Calculated properties

According to DFT (LDA), Cd2 S1 Se4 Zn3 [No. 8] has a m_e* of 0.08 m_e.

According to r²SCAN+D3(BJ), In4TeSe2S [Pm] has a m_e* of 0.15 m_e.

At the GLLB-SC level, ordered Mg0.5Hg0.5S [No. 156] shows a m_e* of 0.17 m_e.

At the DFT (r2SCAN) level, CaMg3C4N8 [R-3m] shows a m_e* of 0.90 m_e.